CsCuSi2 (space group P42/mmc) was studied in RS-DDH, where its calculated band gap equals 1.71 eV.
In2Si2O7 (space group C2/m) (-2.4% uniaxial strain along [010]) was studied in evGW0@r2SCAN (remark: doubtful: the step to a band edge, which was taken from another method's bands, may not hold here), where its calculated band gap equals 5.68 eV.
Within mTASK, Zn2CdS3 (space group R3m) is found to have a calculated band gap of 3.47 eV.
Within LDA, Al6P5As (space group P3m1) (under 0.5 GPa) is found to have a calculated band gap of 1.18 eV.